tetragonal ordered NiIn<sub>0.2</sub>Al<sub>0.8</sub>(110) surface (space group P4/mmm, #123) / RPBE / RPBE adsorption energy of H -0.24 eV / RPBE adsorption energy of O -0.39 eV / DFT-RPBE ΔΔE_ads(H − O) 0.14 eV
Rh3Ga (space group I4/mmm), (112) surface / RPBE / RPBE adsorption energy of H -0.369 eV
NaTi2O4 (space group Pnma), (100) surface, slab: large / RPBE / RPBE adsorption energy of H 0.15 eV
BaAg2 (space group P6/mmm), (10-11) surface / RPBE (remark: relaxed again to a volume 9% larger than its try's) / RPBE adsorption energy of H 0.004 eV / CO adsorption energy using the revised PBE functional of Hammer, Hansen and Nørskov -0.25 eV / RPBE-calculated ΔE<sub>ads</sub>(H) − ΔE<sub>ads</sub>(CO) 0.25 eV
YMg2Cu9 (space group P63/mmc) / RPBE / RPBE adsorption energy of H -0.435 eV / CO adsorption energy using the revised PBE functional of Hammer, Hansen and Nørskov -1.12 eV / RPBE-calculated ΔE<sub>ads</sub>(H) − ΔE<sub>ads</sub>(CO) 0.69 eV
orthorhombic Pd2 Si1 Sm1(101) surface (space group Pnma, #62) / RPBE / RPBE adsorption energy of H -0.46 eV / RPBE adsorption energy of S -2.00 eV / DFT-RPBE ΔΔE_ads(H − S) 1.54 eV
rhombohedral Al5 Ni3 Zr2(10-11) surface (space group R3m, #160), slab: large / RPBE / RPBE adsorption energy of H -0.66 eV / CO adsorption energy using the revised PBE functional of Hammer, Hansen and Nørskov -2.02 eV / RPBE-calculated ΔE<sub>ads</sub>(H) − ΔE<sub>ads</sub>(CO) 1.36 eV
tetragonal Co2 Ga1 Mn1(111) surface (space group P4/mmm, #123), slab: large / RPBE / RPBE adsorption energy of H -0.62 eV / RPBE adsorption energy of S -1.82 eV / DFT-RPBE ΔΔE_ads(H − S) 1.20 eV